Simulation summary

Calculations on a (010)-oriented LiBS2O8 surface (Pc) (half a layer of O termination above O, O, O, S, B, Li, O, S, 2 O, O, O, 2 O, S, O, Li, B, S, O, O, O, 2 O and O, from the bulk band edges) with r²SCAN yield an electron affinity of 2.1 eV.